{"formula": "pair of bare Mo(110) and, as its reference, amorphous SiO2 with 4.1 OH/nm²", "case": "initial uptake of dichlorobis(cyclopentadienyl)hafnium with no inhibitor, precursor at 10 Pa", "xc": "transition-state theory on optB88-vdW//r²SCAN+rVV10 (no better than guessing on published processes)", "remark": "r2SCAN+rVV10 missed its lab check on sticking probabilities; first steps on ideal surfaces, not a film's selectivity; one patch of a glass that a learned potential made; the limits are for a further step that takes 1 s or no time; the reference surface relaxed to a lower form; the slab has a lower form; this approach missed its lab check on selectivity; uptake on Mo(110) may be too high; uptake on SiO2 may be too low", "lower bound on log10 of the ratio of uptake rates, Mo(110) to SiO2, at 150 °C": 0.0, "upper limit of log10(R_Mo(110)/R_SiO2) for uptake at 150 °C": 1.1}